Relaxed structures from a DFT study of Si2Cl6 adsorbed on Si-terminated Mo3Si(110) precovered with 14.8 O per nm²

They can include metastable forms and reference structures, such as a clean host or a free molecule. Learned potentials proposed many of the starting structures, and made any amorphous part.

A slab (Mo48O20Si24), relaxed in rev-vdW-DF2 with the first 32 atoms held:
92
Lattice="11.9807 0 0 -3.9936 11.2955 0 0 0 22.5" pbc="T T F"
Si 5.99 0 6
Si 9.984 1.412 6
Si 1.997 2.824 6
Si 5.99 4.236 6
Si -1.997 5.648 6
Si 1.997 7.06 6
Si 5.99 8.472 6
Si -1.997 9.884 6
Mo 0.499 0.706 6.865
Mo 3.494 0.706 6.865
Mo -0.499 3.53 6.865
Mo 8.486 3.53 6.865
Mo 4.493 6.354 6.865
Mo 7.488 6.354 6.865
Mo 0.499 9.178 6.865
Mo 3.494 9.178 6.865
Mo 7.987 0.706 7.729
Mo 5.99 2.118 7.729
Mo 3.994 3.53 7.729
Mo 1.997 4.942 7.729
Mo 0 6.354 7.729
Mo -1.997 7.766 7.729
Mo 7.987 9.178 7.729
Mo 5.99 10.589 7.729
Mo 1.498 2.118 8.594
Mo 10.483 2.118 8.594
Mo 6.489 4.942 8.594
Mo 9.485 4.942 8.594
Mo 2.496 7.766 8.594
Mo 5.491 7.766 8.594
Mo -1.498 10.589 8.594
Mo 1.498 10.589 8.594
Si 11.969 0.025 9.445
Si 3.971 1.461 9.415
Si 3.995 5.643 9.441
Si 7.936 2.84 9.455
Si 0.049 4.23 9.454
Si 7.992 7.046 9.481
Si -0.014 8.437 9.476
Si 4.026 9.893 9.463
Mo 6.519 0.741 10.274
Mo -1.468 6.372 10.349
Mo 9.441 0.676 10.368
Mo 5.443 3.497 10.384
Mo 2.53 3.6 10.389
Mo 1.453 6.362 10.37
Mo -2.529 9.083 10.361
Mo 6.538 9.254 10.423
Mo 9.95 3.518 11.024
Mo 3.969 7.757 11.04
Mo 0.01 10.593 10.99
Mo 1.971 0.648 11.085
Mo 6.004 6.406 11.109
Mo 2.024 9.255 11.1
Mo -0.031 2.178 11.32
Mo 7.997 4.916 11.318
Mo 4.486 1.861 12.044
Mo 7.42 1.973 12.116
Mo 0.404 4.956 12.084
Mo 3.522 5.212 12.125
Mo 7.677 10.748 12.07
Mo -0.516 7.747 12.177
Mo 4.348 10.569 12.154
Mo 8.517 7.851 12.312
Si 2.239 2.841 12.756
Si 5.781 4.3 12.799
O 3.562 7.22 13.017
O 6.479 7.156 13.017
O 11.213 1.186 13.133
O 8.686 5.886 13.112
Si 1.915 7.043 13.094
Si 6.101 8.768 13.055
O 2.509 9.988 13.067
O -2.479 11.241 13.08
O 0.691 3.159 13.159
O 7.27 3.808 13.223
Si -1.238 10.153 13.227
Si 9.867 2.142 13.258
Si 9.958 4.823 13.269
Si 1.224 10.99 13.289
O 5.86 1.226 13.498
O 1.904 5.432 13.534
O -0.768 5.856 13.547
O -1.865 8.623 13.532
O 8.622 1.089 13.564
O 7.613 9.302 13.579
O 3.342 2.181 13.723
O 4.619 4.72 13.822
O 0.822 7.971 13.776
O 4.932 9.537 13.824
O 9.919 3.482 14.27
O -0.03 10.591 14.304

A slab (Mo48O20Si24), relaxed in rev-vdW-DF2 with the first 32 atoms held:
92
Lattice="11.9807 0 0 -3.9936 11.2955 0 0 0 22.5" pbc="T T F"
Si 5.99 0 6
Si 9.984 1.412 6
Si 1.997 2.824 6
Si 5.99 4.236 6
Si -1.997 5.648 6
Si 1.997 7.06 6
Si 5.99 8.472 6
Si -1.997 9.884 6
Mo 0.499 0.706 6.865
Mo 3.494 0.706 6.865
Mo -0.499 3.53 6.865
Mo 8.486 3.53 6.865
Mo 4.493 6.354 6.865
Mo 7.488 6.354 6.865
Mo 0.499 9.178 6.865
Mo 3.494 9.178 6.865
Mo 7.987 0.706 7.729
Mo 5.99 2.118 7.729
Mo 3.994 3.53 7.729
Mo 1.997 4.942 7.729
Mo 0 6.354 7.729
Mo -1.997 7.766 7.729
Mo 7.987 9.178 7.729
Mo 5.99 10.589 7.729
Mo 1.498 2.118 8.594
Mo 10.483 2.118 8.594
Mo 6.489 4.942 8.594
Mo 9.485 4.942 8.594
Mo 2.496 7.766 8.594
Mo 5.491 7.766 8.594
Mo -1.498 10.589 8.594
Mo 1.498 10.589 8.594
Si 3.982 5.673 9.445
Si 7.965 7.109 9.415
Si -3.991 11.291 9.44
Si 3.999 1.398 9.481
Si 7.973 2.79 9.476
Si 0.033 4.245 9.463
Si -0.051 8.488 9.455
Si 4.042 9.878 9.454
Mo 6.519 0.725 10.349
Mo -1.468 6.389 10.274
Mo 9.44 0.715 10.37
Mo 5.458 3.436 10.361
Mo 2.545 3.606 10.423
Mo 1.454 6.324 10.368
Mo -2.544 9.145 10.384
Mo 6.523 9.248 10.389
Mo -0.025 2.109 11.04
Mo 7.997 4.945 10.99
Mo 1.962 9.165 11.023
Mo 2.01 0.759 11.109
Mo 10.011 3.608 11.099
Mo 5.964 6.295 11.085
Mo 3.962 7.825 11.32
Mo 0.009 10.563 11.319
Mo 8.48 7.507 12.044
Mo 3.683 5.1 12.07
Mo -0.566 7.621 12.116
Mo 4.399 10.605 12.085
Mo 7.514 10.86 12.125
Mo 7.471 2.099 12.177
Mo 0.354 4.922 12.154
Mo 4.523 2.203 12.311
Si 6.233 8.489 12.756
Si -2.207 9.945 12.798
O 2.485 1.508 13.017
O -0.433 1.572 13.017
O 4.692 0.239 13.112
Si 9.902 1.396 13.094
Si 2.107 3.121 13.054
O -1.485 4.339 13.067
O 5.508 5.593 13.08
O 3.226 6.834 13.134
Si 6.749 4.505 13.227
O 4.684 8.807 13.158
O -0.717 9.456 13.223
Si 9.212 5.342 13.289
Si 1.88 7.789 13.258
Si 1.97 10.471 13.268
O 7.218 0.208 13.547
O 6.122 2.975 13.532
O -2.127 6.873 13.499
O 5.897 11.08 13.535
O 3.619 3.654 13.579
O 0.635 6.737 13.565
O 7.336 7.829 13.723
O 8.808 2.323 13.777
O 0.938 3.889 13.823
O -3.367 10.371 13.821
O 7.957 4.943 14.304
O 1.932 9.13 14.271

A slab (Mo48O20Si24), relaxed in rev-vdW-DF2 with the first 32 atoms held:
92
Lattice="11.9807 0 0 -3.9936 11.2955 0 0 0 22.5" pbc="T T F"
Si 5.99 0 6
Si 9.984 1.412 6
Si 1.997 2.824 6
Si 5.99 4.236 6
Si -1.997 5.648 6
Si 1.997 7.06 6
Si 5.99 8.472 6
Si -1.997 9.884 6
Mo 0.499 0.706 6.865
Mo 3.494 0.706 6.865
Mo -0.499 3.53 6.865
Mo 8.486 3.53 6.865
Mo 4.493 6.354 6.865
Mo 7.488 6.354 6.865
Mo 0.499 9.178 6.865
Mo 3.494 9.178 6.865
Mo 7.987 0.706 7.729
Mo 5.99 2.118 7.729
Mo 3.994 3.53 7.729
Mo 1.997 4.942 7.729
Mo 0 6.354 7.729
Mo -1.997 7.766 7.729
Mo 7.987 9.178 7.729
Mo 5.99 10.589 7.729
Mo 1.498 2.118 8.594
Mo 10.483 2.118 8.594
Mo 6.489 4.942 8.594
Mo 9.485 4.942 8.594
Mo 2.496 7.766 8.594
Mo 5.491 7.766 8.594
Mo -1.498 10.589 8.594
Mo 1.498 10.589 8.594
Si 3.993 5.661 9.449
Si 7.98 7.113 9.414
Si 4.034 9.862 9.449
Si 3.972 1.436 9.462
Si 8.011 2.784 9.469
Si -0.015 4.25 9.494
Si -0.045 8.465 9.469
Si -3.978 11.291 9.451
Mo 6.525 0.72 10.306
Mo -1.471 6.384 10.305
Mo 6.543 9.259 10.325
Mo 9.462 0.66 10.375
Mo 5.46 3.442 10.367
Mo 2.517 3.604 10.415
Mo 1.462 6.311 10.363
Mo -2.496 9.181 10.435
Mo 7.986 4.947 10.996
Mo 1.946 9.173 11.017
Mo 1.984 0.772 11.12
Mo -0.045 2.121 11.054
Mo 5.975 6.338 11.13
Mo 0.068 10.672 11.15
Mo 9.947 3.576 11.301
Mo 3.913 7.782 11.309
Mo 8.447 7.604 11.999
Mo 7.38 2.075 12.102
Mo 3.666 5.073 12.077
Mo -0.482 7.685 12.147
Mo 4.371 10.566 12.09
Mo 0.388 4.983 12.192
Mo 4.513 2.205 12.305
Mo 7.543 10.613 12.371
Si 6.12 8.402 12.645
Si 9.984 1.271 12.886
Si -1.815 9.909 12.863
O -0.348 1.418 12.989
O 2.51 1.567 12.965
O 4.601 0.166 13.128
Si 2.105 3.165 13.101
O -1.455 4.551 13.103
O 5.479 5.579 13.109
O 3.207 6.819 13.127
Si 6.727 4.495 13.204
O 4.622 8.783 13.165
O 9.085 2.541 13.276
Si 9.149 5.435 13.288
Si 1.877 7.785 13.296
Si 1.934 10.477 13.251
O 7.176 0.261 13.501
O 6.13 2.956 13.53
O -2.309 6.979 13.529
O 3.615 3.671 13.624
O 0.654 6.693 13.595
O 7.428 8.745 13.571
O 5.84 11.087 13.613
O -0.75 9.039 13.681
O -2.928 10.717 13.685
O 0.885 3.847 13.856
O 7.913 4.954 14.299
O 1.98 9.144 14.272

A slab (Mo48O20Si24), relaxed in rev-vdW-DF2 with the first 32 atoms held:
92
Lattice="11.9807 0 0 -3.9936 11.2955 0 0 0 22.5" pbc="T T F"
Si 5.99 0 6
Si 9.984 1.412 6
Si 1.997 2.824 6
Si 5.99 4.236 6
Si -1.997 5.648 6
Si 1.997 7.06 6
Si 5.99 8.472 6
Si -1.997 9.884 6
Mo 0.499 0.706 6.865
Mo 3.494 0.706 6.865
Mo -0.499 3.53 6.865
Mo 8.486 3.53 6.865
Mo 4.493 6.354 6.865
Mo 7.488 6.354 6.865
Mo 0.499 9.178 6.865
Mo 3.494 9.178 6.865
Mo 7.987 0.706 7.729
Mo 5.99 2.118 7.729
Mo 3.994 3.53 7.729
Mo 1.997 4.942 7.729
Mo 0 6.354 7.729
Mo -1.997 7.766 7.729
Mo 7.987 9.178 7.729
Mo 5.99 10.589 7.729
Mo 1.498 2.118 8.594
Mo 10.483 2.118 8.594
Mo 6.489 4.942 8.594
Mo 9.485 4.942 8.594
Mo 2.496 7.766 8.594
Mo 5.491 7.766 8.594
Mo -1.498 10.589 8.594
Mo 1.498 10.589 8.594
Si 0.017 0.001 9.448
Si 7.978 7.108 9.416
Si 3.961 1.438 9.481
Si 7.987 2.778 9.465
Si 0.027 4.25 9.467
Si 3.994 5.663 9.457
Si -0.04 8.463 9.469
Si 4.028 9.884 9.451
Mo 6.531 0.734 10.347
Mo -1.469 6.382 10.301
Mo 6.522 9.264 10.312
Mo 9.46 0.683 10.405
Mo 5.466 3.449 10.364
Mo 2.528 3.583 10.419
Mo 1.464 6.31 10.368
Mo -2.508 9.152 10.397
Mo 7.976 4.922 10.983
Mo 1.952 9.157 11.013
Mo -0.039 2.135 11.054
Mo 10.004 3.608 11.101
Mo 5.998 6.353 11.142
Mo 0.074 10.667 11.133
Mo 1.944 0.732 11.242
Mo 3.934 7.796 11.31
Mo 8.465 7.593 11.999
Mo 3.686 5.084 12.078
Mo 4.362 10.558 12.092
Mo 7.463 2.087 12.179
Mo 0.344 4.931 12.179
Mo -0.508 7.617 12.182
Mo 7.463 10.708 12.248
Mo 4.558 2.229 12.331
Si 6.188 8.438 12.674
Si -1.818 9.783 12.769
Si 9.866 1.368 13.048
O -0.468 1.518 12.981
O 2.609 1.673 12.957
O 4.57 0.127 13.127
Si 2.15 3.248 13.136
O -1.513 4.342 13.066
O 5.492 5.587 13.101
O 3.21 6.822 13.123
Si 6.727 4.486 13.208
Si 9.151 5.322 13.246
O 4.668 8.768 13.167
O -2.775 11.005 13.237
Si 1.851 7.742 13.29
Si 1.894 10.428 13.255
O 7.151 0.171 13.519
O 6.118 2.95 13.541
O -2.261 6.855 13.482
O 0.643 6.637 13.607
O 7.51 8.884 13.557
O 5.86 11.068 13.558
O 3.654 3.747 13.662
O 8.796 2.298 13.77
O -0.864 8.984 13.754
O 0.878 3.842 13.869
O 7.907 4.954 14.295
O 1.931 9.092 14.271

A slab (Cl6Mo48O20Si26), relaxed in rev-vdW-DF2 with the first 32 atoms held:
100
Lattice="11.9807 0 0 -3.9936 11.2955 0 0 0 27.5" pbc="T T F"
Si 5.99 0 6
Si 9.984 1.412 6
Si 1.997 2.824 6
Si 5.99 4.236 6
Si -1.997 5.648 6
Si 1.997 7.06 6
Si 5.99 8.472 6
Si -1.997 9.884 6
Mo 0.499 0.706 6.865
Mo 3.494 0.706 6.865
Mo -0.499 3.53 6.865
Mo 8.486 3.53 6.865
Mo 4.493 6.354 6.865
Mo 7.488 6.354 6.865
Mo 0.499 9.178 6.865
Mo 3.494 9.178 6.865
Mo 7.987 0.706 7.729
Mo 5.99 2.118 7.729
Mo 3.994 3.53 7.729
Mo 1.997 4.942 7.729
Mo 0 6.354 7.729
Mo -1.997 7.766 7.729
Mo 7.987 9.178 7.729
Mo 5.99 10.589 7.729
Mo 1.498 2.118 8.594
Mo 10.483 2.118 8.594
Mo 6.489 4.942 8.594
Mo 9.485 4.942 8.594
Mo 2.496 7.766 8.594
Mo 5.491 7.766 8.594
Mo -1.498 10.589 8.594
Mo 1.498 10.589 8.594
Si 11.969 0.025 9.447
Si 3.971 1.461 9.416
Si 3.995 5.642 9.44
Si 7.936 2.84 9.455
Si 0.048 4.23 9.455
Si 7.993 7.046 9.481
Si -0.015 8.437 9.476
Si 4.027 9.895 9.463
Mo 6.519 0.741 10.274
Mo 9.441 0.677 10.369
Mo 5.442 3.498 10.385
Mo 2.528 3.599 10.389
Mo -1.468 6.373 10.35
Mo 1.453 6.362 10.368
Mo -2.529 9.084 10.361
Mo 6.538 9.255 10.423
Mo 9.95 3.518 11.025
Mo 3.968 7.758 11.034
Mo 0.009 10.591 10.99
Mo 1.97 0.648 11.086
Mo 6.003 6.405 11.107
Mo 2.024 9.253 11.098
Mo -0.032 2.178 11.324
Mo 7.995 4.914 11.318
Mo 4.488 1.861 12.044
Mo 7.42 1.973 12.115
Mo 0.405 4.959 12.084
Mo 3.518 5.216 12.123
Mo 7.675 10.749 12.073
Mo -0.512 7.748 12.178
Mo 4.347 10.568 12.156
Mo 8.516 7.854 12.312
Si 2.241 2.843 12.757
Si 5.776 4.306 12.803
O 3.56 7.223 13.003
O 6.478 7.161 13.008
O 11.211 1.189 13.137
O 8.687 5.889 13.108
Si 1.916 7.051 13.12
Si 6.1 8.773 13.061
O 2.509 9.98 13.069
O -2.48 11.243 13.082
O 0.693 3.16 13.162
O 7.27 3.812 13.213
Si -1.239 10.154 13.227
Si 9.865 2.143 13.262
Si 9.957 4.824 13.273
Si 1.222 10.983 13.284
O 5.86 1.218 13.493
O 1.903 5.435 13.53
O -1.866 8.624 13.531
O 8.619 1.09 13.567
O -0.768 5.855 13.55
O 7.612 9.303 13.585
O 3.346 2.182 13.723
O 4.621 4.733 13.833
O 0.813 7.973 13.791
O 4.927 9.534 13.83
O 9.915 3.484 14.275
O -0.031 10.593 14.305
Cl 6.972 6.026 16.08
Cl 3.36 7.185 16.193
Cl 5.971 2.837 16.296
Cl 2.314 3.991 16.476
Si 5.827 4.693 17.145
Si 3.573 5.417 17.224
Cl 6.562 4.598 19.055
Cl 3.062 5.773 19.176

A slab (Cl6Mo48O20Si26), relaxed in rev-vdW-DF2 with the first 32 atoms held:
100
Lattice="11.9807 0 0 -3.9936 11.2955 0 0 0 27.5" pbc="T T F"
Si 5.99 0 6
Si 9.984 1.412 6
Si 1.997 2.824 6
Si 5.99 4.236 6
Si -1.997 5.648 6
Si 1.997 7.06 6
Si 5.99 8.472 6
Si -1.997 9.884 6
Mo 0.499 0.706 6.865
Mo 3.494 0.706 6.865
Mo -0.499 3.53 6.865
Mo 8.486 3.53 6.865
Mo 4.493 6.354 6.865
Mo 7.488 6.354 6.865
Mo 0.499 9.178 6.865
Mo 3.494 9.178 6.865
Mo 7.987 0.706 7.729
Mo 5.99 2.118 7.729
Mo 3.994 3.53 7.729
Mo 1.997 4.942 7.729
Mo 0 6.354 7.729
Mo -1.997 7.766 7.729
Mo 7.987 9.178 7.729
Mo 5.99 10.589 7.729
Mo 1.498 2.118 8.594
Mo 10.483 2.118 8.594
Mo 6.489 4.942 8.594
Mo 9.485 4.942 8.594
Mo 2.496 7.766 8.594
Mo 5.491 7.766 8.594
Mo -1.498 10.589 8.594
Mo 1.498 10.589 8.594
Si 7.961 2.83 9.445
Si 0.029 4.261 9.418
Si 3.968 9.937 9.399
Si 7.955 11.29 9.44
Si 4.064 1.372 9.471
Si 4.016 5.519 9.455
Si 7.974 7.073 9.472
Si 0.016 8.51 9.488
Mo 2.501 3.519 10.346
Mo 1.501 6.27 10.319
Mo 6.488 9.303 10.322
Mo 9.453 0.724 10.405
Mo 5.468 3.477 10.441
Mo -1.465 6.41 10.365
Mo -2.554 9.115 10.352
Mo 6.572 0.762 10.497
Mo 3.913 7.618 10.906
Mo 1.933 0.648 11.035
Mo 0 2.143 11.046
Mo 10.057 3.621 11.011
Mo 7.974 4.98 11.1
Mo 5.991 6.412 11.128
Mo 2.037 9.14 11.222
Mo -0.015 10.584 11.387
Mo 4.09 2.037 12.044
Mo -0.309 7.796 12.038
Mo 7.905 2.421 12.078
Mo 0.636 5.064 12.136
Mo 8.308 7.737 12.116
Mo 7.394 10.517 12.143
Mo 3.422 4.85 12.183
O 4.139 9.196 12.267
Mo 4.706 11.194 12.571
Si 5.923 3.881 13.005
O 6.279 7.418 12.972
Si 6.128 0.663 13.101
O 7.528 4.31 13.079
O 1.551 8.317 13.083
O -0.754 9.491 13.134
O 4.509 0.304 13.175
Si -2.122 10.409 13.221
Si 10.002 5.477 13.266
Si 2.759 7.193 13.293
Si 1.551 1.758 13.366
Si 10.483 2.742 13.377
O 2.808 2.85 13.492
O -0.513 6.263 13.47
Si 5.163 8.508 13.489
O 8.58 9.405 13.513
O 9.235 1.658 13.635
O 2.086 5.717 13.604
O 6.053 2.298 13.682
O 4.812 4.795 13.718
O 8.89 6.59 13.651
O 5.95 9.929 13.772
O 0.037 2.279 13.878
O 3.174 11.108 13.978
O 10.13 4.127 14.232
O 1.843 0.384 14.287
O 3.955 7.754 14.329
Cl 1.232 3.966 16.463
Cl 4.1 2.219 16.607
Cl 4.136 5.557 16.956
Si 3.087 3.844 17.336
Si 2.805 3.592 19.642
Cl 1.73 1.888 20.008
Cl 1.797 5.214 20.383
Cl 4.639 3.452 20.542

A slab (Cl6Mo48O20Si26), relaxed in rev-vdW-DF2 with the first 32 atoms held:
100
Lattice="11.9807 0 0 -3.9936 11.2955 0 0 0 27.5" pbc="T T F"
Si 5.99 0 6
Si 9.984 1.412 6
Si 1.997 2.824 6
Si 5.99 4.236 6
Si -1.997 5.648 6
Si 1.997 7.06 6
Si 5.99 8.472 6
Si -1.997 9.884 6
Mo 0.499 0.706 6.865
Mo 3.494 0.706 6.865
Mo -0.499 3.53 6.865
Mo 8.486 3.53 6.865
Mo 4.493 6.354 6.865
Mo 7.488 6.354 6.865
Mo 0.499 9.178 6.865
Mo 3.494 9.178 6.865
Mo 7.987 0.706 7.729
Mo 5.99 2.118 7.729
Mo 3.994 3.53 7.729
Mo 1.997 4.942 7.729
Mo 0 6.354 7.729
Mo -1.997 7.766 7.729
Mo 7.987 9.178 7.729
Mo 5.99 10.589 7.729
Mo 1.498 2.118 8.594
Mo 10.483 2.118 8.594
Mo 6.489 4.942 8.594
Mo 9.485 4.942 8.594
Mo 2.496 7.766 8.594
Mo 5.491 7.766 8.594
Mo -1.498 10.589 8.594
Mo 1.498 10.589 8.594
Si 11.969 0.025 9.447
Si 3.972 1.46 9.415
Si 3.994 5.642 9.439
Si 7.936 2.841 9.456
Si 0.048 4.231 9.455
Si 7.993 7.046 9.481
Si -0.015 8.437 9.476
Si 4.027 9.895 9.463
Mo 6.52 0.741 10.274
Mo 9.441 0.677 10.37
Mo 5.444 3.499 10.385
Mo 2.528 3.598 10.388
Mo -1.468 6.373 10.351
Mo 1.452 6.363 10.368
Mo -2.529 9.084 10.361
Mo 6.538 9.255 10.422
Mo 9.949 3.519 11.026
Mo 3.969 7.758 11.035
Mo 0.01 10.591 10.991
Mo 1.97 0.647 11.085
Mo 6.001 6.404 11.104
Mo 2.025 9.254 11.099
Mo -0.032 2.178 11.323
Mo 7.995 4.915 11.322
Mo 4.49 1.859 12.041
Mo 7.419 1.974 12.117
Mo 0.405 4.959 12.084
Mo 3.517 5.214 12.12
Mo 7.676 10.748 12.073
Mo -0.512 7.747 12.179
Mo 4.348 10.569 12.156
Mo 8.517 7.854 12.313
Si 2.24 2.841 12.755
Si 5.773 4.306 12.808
O 3.565 7.221 13.006
O 6.483 7.165 12.998
O 11.212 1.188 13.136
O 8.683 5.887 13.119
Si 1.919 7.051 13.115
Si 6.101 8.777 13.066
O 2.509 9.982 13.069
O -2.479 11.242 13.081
O 0.693 3.16 13.161
O 7.262 3.809 13.227
Si -1.237 10.155 13.227
Si 9.866 2.143 13.26
Si 9.956 4.825 13.272
Si 1.223 10.985 13.288
O 5.862 1.22 13.494
O 1.904 5.436 13.53
O -0.768 5.856 13.55
O -1.864 8.623 13.531
O 8.62 1.091 13.568
O 7.614 9.304 13.588
O 3.345 2.17 13.713
O 4.61 4.729 13.832
O 0.818 7.972 13.79
O 4.928 9.538 13.832
O 9.918 3.483 14.274
O -0.03 10.592 14.307
Cl 6.438 6.504 16.111
Cl 3.191 7.38 16.268
Cl 5.482 2.796 16.389
Cl 2.226 3.702 16.406
Si 4.68 6.264 17.144
Si 4.063 3.98 17.266
Cl 4.957 6.99 19.039
Cl 3.924 3.458 19.243

A slab (Cl6Mo48O20Si26), relaxed in rev-vdW-DF2 with the first 32 atoms held:
100
Lattice="11.9807 0 0 -3.9936 11.2955 0 0 0 27.5" pbc="T T F"
Si 5.99 0 6
Si 9.984 1.412 6
Si 1.997 2.824 6
Si 5.99 4.236 6
Si -1.997 5.648 6
Si 1.997 7.06 6
Si 5.99 8.472 6
Si -1.997 9.884 6
Mo 0.499 0.706 6.865
Mo 3.494 0.706 6.865
Mo -0.499 3.53 6.865
Mo 8.486 3.53 6.865
Mo 4.493 6.354 6.865
Mo 7.488 6.354 6.865
Mo 0.499 9.178 6.865
Mo 3.494 9.178 6.865
Mo 7.987 0.706 7.729
Mo 5.99 2.118 7.729
Mo 3.994 3.53 7.729
Mo 1.997 4.942 7.729
Mo 0 6.354 7.729
Mo -1.997 7.766 7.729
Mo 7.987 9.178 7.729
Mo 5.99 10.589 7.729
Mo 1.498 2.118 8.594
Mo 10.483 2.118 8.594
Mo 6.489 4.942 8.594
Mo 9.485 4.942 8.594
Mo 2.496 7.766 8.594
Mo 5.491 7.766 8.594
Mo -1.498 10.589 8.594
Mo 1.498 10.589 8.594
Si 11.97 0.025 9.445
Si 3.972 1.461 9.415
Si 3.995 5.643 9.441
Si 7.937 2.84 9.453
Si 0.048 4.23 9.453
Si 7.992 7.047 9.481
Si -0.014 8.438 9.476
Si 4.026 9.893 9.464
Mo 6.519 0.742 10.275
Mo -1.468 6.373 10.347
Mo 9.441 0.676 10.366
Mo 5.442 3.498 10.383
Mo 2.53 3.6 10.389
Mo 1.453 6.362 10.371
Mo -2.528 9.084 10.36
Mo 6.538 9.253 10.422
Mo 9.949 3.517 11.026
Mo 3.968 7.755 11.042
Mo 0.011 10.594 10.991
Mo 1.973 0.648 11.085
Mo 6.002 6.406 11.109
Mo 2.024 9.255 11.1
Mo -0.031 2.178 11.318
Mo 7.996 4.913 11.313
Mo 4.487 1.864 12.046
Mo 7.421 1.978 12.114
Mo 0.402 4.954 12.084
Mo 3.52 5.211 12.127
Mo 7.679 10.745 12.068
Mo -0.518 7.749 12.175
Mo 4.348 10.568 12.152
Mo 8.515 7.856 12.31
Si 2.236 2.839 12.757
Si 5.782 4.305 12.799
O 3.56 7.219 13.019
O 6.477 7.158 13.017
O 11.221 1.183 13.125
O 8.678 5.891 13.098
Si 1.913 7.043 13.095
Si 6.1 8.771 13.057
O 2.509 9.989 13.068
O -2.478 11.241 13.08
O 0.689 3.159 13.16
O 7.271 3.81 13.222
Si -1.236 10.153 13.228
Si 9.872 2.13 13.257
Si 9.949 4.832 13.273
Si 1.225 10.993 13.29
O 5.86 1.229 13.501
O 1.902 5.431 13.537
O -0.77 5.86 13.536
O -1.866 8.624 13.535
O 8.62 1.082 13.551
O 7.612 9.304 13.581
O 3.34 2.183 13.726
O 4.621 4.719 13.826
O 0.819 7.969 13.778
O 4.932 9.54 13.827
O 9.917 3.479 14.267
O -0.029 10.592 14.306
Cl 10.462 1.005 16.347
Cl 9.342 5.923 16.332
Cl 7.487 2.565 16.504
Cl 0.332 4.362 16.514
Si 9.344 2.417 17.349
Si -1.528 4.511 17.348
Cl 9.143 1.779 19.284
Cl -1.344 5.161 19.28

A slab (Cl6Mo48O20Si26), relaxed in rev-vdW-DF2 with the first 32 atoms held:
100
Lattice="11.9807 0 0 -3.9936 11.2955 0 0 0 27.5" pbc="T T F"
Si 5.99 0 6
Si 9.984 1.412 6
Si 1.997 2.824 6
Si 5.99 4.236 6
Si -1.997 5.648 6
Si 1.997 7.06 6
Si 5.99 8.472 6
Si -1.997 9.884 6
Mo 0.499 0.706 6.865
Mo 3.494 0.706 6.865
Mo -0.499 3.53 6.865
Mo 8.486 3.53 6.865
Mo 4.493 6.354 6.865
Mo 7.488 6.354 6.865
Mo 0.499 9.178 6.865
Mo 3.494 9.178 6.865
Mo 7.987 0.706 7.729
Mo 5.99 2.118 7.729
Mo 3.994 3.53 7.729
Mo 1.997 4.942 7.729
Mo 0 6.354 7.729
Mo -1.997 7.766 7.729
Mo 7.987 9.178 7.729
Mo 5.99 10.589 7.729
Mo 1.498 2.118 8.594
Mo 10.483 2.118 8.594
Mo 6.489 4.942 8.594
Mo 9.485 4.942 8.594
Mo 2.496 7.766 8.594
Mo 5.491 7.766 8.594
Mo -1.498 10.589 8.594
Mo 1.498 10.589 8.594
Si 11.969 0.024 9.444
Si 3.972 1.46 9.414
Si 3.996 5.643 9.442
Si 7.937 2.841 9.455
Si 0.049 4.231 9.454
Si 7.992 7.045 9.482
Si -0.015 8.438 9.476
Si 4.027 9.893 9.462
Mo 6.521 0.741 10.273
Mo -1.468 6.374 10.35
Mo 9.444 0.678 10.367
Mo 5.444 3.495 10.384
Mo 2.53 3.6 10.39
Mo 1.453 6.363 10.371
Mo -2.53 9.083 10.36
Mo 6.536 9.253 10.422
Mo 9.95 3.52 11.025
Mo 3.97 7.757 11.04
Mo 0.011 10.595 10.993
Mo 1.97 0.648 11.081
Mo 6.003 6.404 11.112
Mo 2.022 9.255 11.095
Mo -0.032 2.18 11.321
Mo 7.996 4.916 11.32
Mo 4.488 1.853 12.044
Mo 7.424 1.975 12.114
Mo 0.404 4.959 12.087
Mo 3.523 5.211 12.128
Mo 7.671 10.75 12.068
Mo -0.518 7.751 12.176
Mo 4.354 10.571 12.151
Mo 8.514 7.853 12.312
Si 2.238 2.84 12.753
Si 5.779 4.297 12.8
O 3.566 7.219 13.018
O 6.478 7.158 13.019
O 2.514 9.983 13.049
O 11.213 1.188 13.136
O 8.686 5.888 13.114
Si 1.919 7.045 13.085
Si 6.099 8.77 13.06
O -2.487 11.249 13.07
O 0.692 3.161 13.161
O 7.27 3.808 13.223
Si -1.249 10.159 13.225
Si 9.867 2.144 13.26
Si 9.959 4.827 13.271
Si 1.24 10.989 13.311
O 5.863 1.231 13.497
O 1.903 5.436 13.536
O -1.867 8.626 13.53
O 8.623 1.09 13.566
O -0.768 5.859 13.553
O 7.611 9.305 13.58
O 3.335 2.168 13.718
O 4.616 4.705 13.828
O 0.829 7.98 13.767
O 4.93 9.539 13.829
O 9.919 3.485 14.273
O -0.036 10.593 14.304
Cl 2.504 10.538 16.206
Cl -2.455 10.82 16.38
Cl 4.58 1.933 16.753
Cl -0.512 8.122 16.799
Si 5.029 0.055 17.411
Si -0.915 10.006 17.478
Cl 5.806 0.15 19.304
Cl -1.545 9.908 19.426
